Computed values

ordered Ba0.5Sr0.5Sn3 in P-6m2 was studied in r2SCAN meta-GGA, where its Ba 5d partial density of states at the Fermi level per eV per Ba atom equals 0.27, its Sr 4d partial density of states at the Fermi level per eV per Sr atom equals 0.26, its Sn 5s partial density of states at the Fermi level per eV per Sn atom equals 0.057 and its Sn 5p partial density of states at the Fermi level per eV per Sn atom equals 0.33.
Within r2SCAN meta-GGA, ScNi2B2C in I4/mmm is found to have a Sc 3d partial density of states at the Fermi level per eV per Sc atom of 0.68, a Ni 3d partial density of states at the Fermi level per eV per Ni atom of 0.72, a B 2p partial density of states at the Fermi level per eV per B atom of 0.25 and a C 2p partial density of states at the Fermi level per eV per C atom of 0.11.
Within r2SCAN meta-GGA, Sr3RhZn in Pmmn is found to have a Sr 4d partial density of states at the Fermi level per eV per Sr atom of 0.58, a Rh 4d partial density of states at the Fermi level per eV per Rh atom of 0.26 and a Zn 3d partial density of states at the Fermi level per eV per Zn atom of 0.006.
Within r2SCAN meta-GGA, Co2PdPt8 in C2/m is found to have a Co 3d partial density of states at the Fermi level per eV per Co atom of 1.01, a Pd 4d partial density of states at the Fermi level per eV per Pd atom of 0.87 and a Pt 5d partial density of states at the Fermi level per eV per Pt atom of 0.82.
HfBe2 in P6/mmm was studied in r2SCAN meta-GGA, where its Hf 5d partial density of states at the Fermi level per eV per Hf atom equals 0.85.
YCu2AlGe in I4mm was studied in r2SCAN meta-GGA, where its Y 4d partial density of states at the Fermi level per eV per Y atom equals 0.55, its Cu 3d partial density of states at the Fermi level per eV per Cu atom equals 0.093, its Al 3p partial density of states at the Fermi level per eV per Al atom equals 0.33, its Ge 4s partial density of states at the Fermi level per eV per Ge atom equals 0.029 and its Ge 4p partial density of states at the Fermi level per eV per Ge atom equals 0.22.
Within r2SCAN meta-GGA, Sc2Pt2Al3Si in Cm is found to have a Sc 3d partial density of states at the Fermi level per eV per Sc atom of 0.46, a Pt 5d partial density of states at the Fermi level per eV per Pt atom of 0.099, an Al 3p partial density of states at the Fermi level per eV per Al atom of 0.16 and a Si 3p partial density of states at the Fermi level per eV per Si atom of 0.12.
Ni3RhZn in P21/m was studied in r2SCAN meta-GGA, where its Ni 3d partial density of states at the Fermi level per eV per Ni atom equals 0.94, its Rh 4d partial density of states at the Fermi level per eV per Rh atom equals 0.93 and its Zn 3d partial density of states at the Fermi level per eV per Zn atom equals 0.018.
La3IrPd in P-1 was studied in r2SCAN meta-GGA, where its La 5d partial density of states at the Fermi level per eV per La atom equals 1.02, its La 4f partial density of states at the Fermi level per eV per La atom equals 0.085, its Ir 5d partial density of states at the Fermi level per eV per Ir atom equals 0.20 and its Pd 4d partial density of states at the Fermi level per eV per Pd atom equals 0.12.
Ni5Cu2Zn in I4/mmm was studied in r2SCAN meta-GGA, where its Ni 3d partial density of states at the Fermi level per eV per Ni atom equals 0.81, its Cu 3d partial density of states at the Fermi level per eV per Cu atom equals 0.23 and its Zn 3d partial density of states at the Fermi level per eV per Zn atom equals 0.016.
Pd2CuZn3Ga3 in P-62m was studied in r2SCAN meta-GGA, where its Pd 4d partial density of states at the Fermi level per eV per Pd atom equals 0.17, its Cu 3d partial density of states at the Fermi level per eV per Cu atom equals 0.047, its Zn 3d partial density of states at the Fermi level per eV per Zn atom equals 0.008, its Ga 4s partial density of states at the Fermi level per eV per Ga atom equals 0.069 and its Ga 4p partial density of states at the Fermi level per eV per Ga atom equals 0.28.
Within r2SCAN meta-GGA, LaPtAl2 in Cmcm is found to have a La 5d partial density of states at the Fermi level per eV per La atom of 0.66, a La 4f partial density of states at the Fermi level per eV per La atom of 0.061, a Pt 5d partial density of states at the Fermi level per eV per Pt atom of 0.14 and an Al 3p partial density of states at the Fermi level per eV per Al atom of 0.30.
CaAu6In in Pm-3 was studied in r2SCAN meta-GGA, where its Ca 3d partial density of states at the Fermi level per eV per Ca atom equals 0.23, its Au 5d partial density of states at the Fermi level per eV per Au atom equals 0.061, its In 5s partial density of states at the Fermi level per eV per In atom equals 0.10 and its In 5p partial density of states at the Fermi level per eV per In atom equals 0.46.
sulphotsumoite (Bi3Te2S) was studied in r2SCAN+rVV10, where its Bi 6s partial density of states at the Fermi level per eV per Bi atom equals 0.004, its Bi 6p partial density of states at the Fermi level per eV per Bi atom equals 0.047, its Te 5s partial density of states at the Fermi level per eV per Te atom equals 0.006, its Te 5p partial density of states at the Fermi level per eV per Te atom equals 0.011 and its S 3p partial density of states at the Fermi level per eV per S atom equals 0.005.
Within r2SCAN+rVV10, Ba2Pt4BiSb3 in P-4m2 is found to have a Ba 5d partial density of states at the Fermi level per eV per Ba atom of 0.43, a Pt 5d partial density of states at the Fermi level per eV per Pt atom of 0.35, a Bi 6s partial density of states at the Fermi level per eV per Bi atom of 0.047, a Bi 6p partial density of states at the Fermi level per eV per Bi atom of 0.38, a Sb 5s partial density of states at the Fermi level per eV per Sb atom of 0.056 and a Sb 5p partial density of states at the Fermi level per eV per Sb atom of 0.48.
Within r2SCAN meta-GGA, Y6Pd2Au in Immm is found to have an Y 4d partial density of states at the Fermi level per eV per Y atom of 1.04, a Pd 4d partial density of states at the Fermi level per eV per Pd atom of 0.11 and an Au 5d partial density of states at the Fermi level per eV per Au atom of 0.12.